Ge dangling bond (backed by two Si and one Ge) with N in place of the Ge near the interface of SiO2 on relaxed Si0.5Ge0.5(001), 0.5 Å deep in Si0.5Ge0.5, measured from interface 2 by DFT-r2SCAN (remark: one site in one model; shallow levels aren't counted) -> thermodynamically stable charge state for EF at the Si0.5Ge0.5 valence band maximum 0.00 e, stable defect charge state at EF = EC of Si0.5Ge0.5 -1 e
orthorhombic antipolar HfO2 (space group No. 61, Pbca) containing yttrium on 6.25% of its cation sites and charge-balancing oxygen vacancies on 1.56% of its O sites, film constrained in plane to the (111) net of the polar phase, biaxially strained by +3%, own lowest-energy orientation, alloy modeled by one Hf30Y2O63 SQS by r2SCAN+rVV10 -> cell volume normalised by the number of cation sites 34.55 Å^3, average in-plane stress (positive = tensile, negative = compressive) 10.3 GPa
HfO2(001) (monoclinic, hydroxylated, bridging OH at 7.6 nm⁻²), O atom (bonded to H and O, and to Hf of the surface) of intact adsorbed H2O2, coverage 0.95 × 10¹⁴ cm⁻² by r2SCAN on r2SCAN+rVV10 geometries -> ground-state q_Bader(O) -0.71 e
amorphous In-Ga-Zn oxide (In:Ga:Zn = 4:1:1), In atom (bonded to 5 O; 3.90 Å from the defect) at an O vacancy holding two H (charge +2; as one H on metal and a hydroxyl; the missing O was bonded to 3 In and 1 Zn; nearest metals In at 2.1 Å, In at 2.3 Å, Zn at 2.3 Å, In at 2.6 Å and Ga at 3.3 Å) by HSE06 on r2SCAN geometries (remark: such values missed their lab check, which had only other elements; a learned potential made the glass) -> ¹¹⁵In quadrupolar coupling constant C_Q -189 MHz
H_i near the SiO2/Al0.25Ga0.75N interfaces (polar faces of Al0.25Ga0.75N), z = 3.6 Å into the a-SiO2 from interface 2, Al0.25Ga0.75N N face (000-1) against amorphous SiO2, coordination 1 O (q = +1) and 1 Ga (q = -1) by TASK (remark: one site in one model; includes a wider rearrangement of the stack; the same calculation in HSE06 missed its lab check) -> Fermi level position above the Al0.25Ga0.75N VBM where the stable charge state changes between +1 and -1 2.76 eV
elementary step CH3OH* → CH3O* + H* on CH2CHCHCH2-covered Ru(0001) with 2.0 preadsorbed CH2CHCHCH2 per nm², simulation cell of 1.02 nm² in the surface plane by harmonic transition-state theory on RPBE//rev-vdW-DF2 (remark: any barrier to entering the layer is left out) -> base-10 logarithm of the reaction probability per incident gas molecule at 300 °C, if not blocked by the layer -9.7
corundum (Al2O3), carbon on the aluminum site next to magnesium on the aluminum site, global-minimum configuration found for each charge state by DD-r2SCAN (remark: the supercell may bias an open shell's anisotropy; not checked against measurements) -> minimum principal component of the elastic dipole tensor, charge state -1, Fermi level at the valence band maximum (positive for expansion) 2.9 eV, elastic dipole P_mid (intermediate eigenvalue, positive for outward expansion of the crystal), charge -1, EF = VBM 5.6 eV, P1 in the -1 charge state for EF = Ev (elastic dipole principal values ordered P1 ≥ P2 ≥ P3, positive for dilatation of the crystal) 9.6 eV
wurtzite AlN in P63mc, gallium on the aluminum site next to magnesium on the aluminum site, charge 0, spin 1/2, about Cs symmetry, nucleus: N with 3 Al at 1.84 to 1.88 Å and 1 Mg at 1.99 Å, 3.31 Å from the atom with the most spin, mean of 2 alike by r2SCAN on HSE06 geometries (remark: the sign means little, as η is near 1) -> ¹⁴N NQCC 0.55 MHz